{"compound": "a-Si3N4 surface at coverages of 4.3 nm⁻² for NH2 and 4.3 nm⁻² for NH", "system": "surface N atom (bonded to 2 H and Si, and to Al of the adsorbate; 0.9 Å below the adsorbate-free surface's top heavy atom) beside intact adsorbed AlMe3, coverage = 0.86/nm2", "method": "r2SCAN on r2SCAN+rVV10 geometries", "remark": "one small patch, and a learned potential made the glass; the surface is metastable, as it has a lower form", "initial-state Bader charge of N (no core hole) [e]": -1.68, "Bader charge on N in the core-hole state, including the charge of the hole [e]": -1.50}
{"compound": "F-terminated amorphous SiO2 (4.1 F nm⁻²)", "system": "N atom (bonded to H and 2 C; donating an H bond to F) of intact adsorbed imidazole, coverage = 0.69/nm2", "method": "r2SCAN on r2SCAN+rVV10 geometries", "remark": "one small patch, and a learned potential made the glass; the surface is metastable, as it has a lower form", "initial-state Bader charge of N (no core hole) [e]": -1.36, "Bader charge on N in the core-hole state, including the charge of the hole [e]": -1.27, "ΔN_Bader of the adsorbate (core-hole state minus ground state, overestimates charge transfer)": 0.13}
{"compound": "AlN", "system": "O(i), charge 0, atom: N with 1 O at 1.47 Å and 3 Al at 1.84 to 2.00 Å, 1.5 Å from the defect", "method": "r2SCAN", "ground-state partial charge on nitrogen from Bader analysis [e]": -1.41, "N Bader charge variation ΔQ with respect to the perfect lattice [e]": 0.99}